## InGaZnO4 in a low-density amorphous state at 4.75 g/cm³, O atom (bonded to 2 Ga and 1 Zn; 3.92 Å from the defect) at interstitial H (charge +1; as a hydroxyl; nearest metals Zn at 2.4 Å, Zn at 2.4 Å, Ga at 2.7 Å, In at 2.9 Å and Zn at 3.4 Å)
r2SCAN results
remark: such values missed their lab check; a learned potential made the glass
C_Q(¹⁷O): 5.49 MHz
EFG asymmetry parameter η: 0.51